Computed values

amorphous GaF₃ model, vacancy left by removing a top Ga atom (originally bonded to 5 F) and 3 F, 1.39 nm² cell by HSE06-D3(BJ)//r2SCAN+rVV10 (remark: not checked against measurements; one site of one small amorphous model) -> change in energy once the other metal atoms can change sites 0.04 eV